DFT results

When Pd₅TlP [P4/mmm] (at the r2SCAN equilibrium geometry) is calculated with DFT-r2SCAN, the ballistic conductance per unit area across the (001) plane is 0.284 ×10¹⁵ S/m², the ballistic conductance per unit area across the (100) plane is 0.194 ×10¹⁵ S/m², the ballistic conductance per unit area across the (110) plane is 0.210 ×10¹⁵ S/m², the ballistic conductance per unit area across the (101) plane is 0.220 ×10¹⁵ S/m² and the ballistic conductance per unit area across the (111) plane is 0.220 ×10¹⁵ S/m².